Computed values

## epsilon-diindium trisulfide
HSE06@PBE results
theoretical smallest direct gap: 1.939 eV
observed: In2S3 (β, I41/amd): smallest direct gap = 2.03 eV (300 K, optical)

## WSSe, neutral vacancy on the sulfur sublattice (VS) in a sheet, supercell of 36 atoms
PBEsol results
remark: doubtful
electron affinity: 4.5 eV